DFT results

1. gas-phase reaction Ru(Me-amd)2(CO)2 → Ru(Me-amd)2(CO) + CO, Me-amd: N,N'-dimethylacetamidinate: a collision-limit estimate on ωB97M(2)//PBE0-D3(BJ) with Lindemann falloff (remark: not checked against measurements) upper bound on the rate constant as log10(k/s⁻¹), 300 °C, 100 Pa N2 2.5
2. gas-phase reaction WOBr2 → WBr2 + O: a collision-limit estimate on ωB97M(2)//PBE0-D3(BJ) with Lindemann falloff (remark: not checked against measurements; a ground state's spin is unsure) upper bound on the rate constant as log10(k/s⁻¹), 300 °C, 100 Pa N2 -53.7